First-principles data

CCSD(T)//ωB97X-D3(BJ) gives the gas-phase EI fragmentation Ni(N2) + e⁻ → [N2]⁺ + Ni + 2e⁻ (remark: not checked against measurements; some of this molecule's thresholds have a large triples correction) a reaction threshold energy from thermochemistry at 0 K of 16.48 eV. DD-RSH-CAM gives Ag on Mo's site in 2H-MoS2 (space group P63/mmc) (remark: this charge state isn't settled) a shortest Ag–S bond length, q = -5 of 2.53 angstrom and an Ag dopant offset from the lattice site at q = -5 of 0.23 angstrom.